{"compound": "Ge(100)-(2×1), with one H on each dimer atom", "system": "etch step (*Ge)2(*GeH)GeF + HF(g) + H2O(g) → (*Ge)2GeF2 + *GeH2 + H2O(g) (HF breaking the Ge-Ge dimer bond, with H2O as the proton's relay), 1.28 nm² cell", "method": "r2SCAN+rVV10", "d(Ge–F) of the new bond in the product [Å]": 1.75, "d(Ge–H) of the new bond in the product [Å]": 1.53}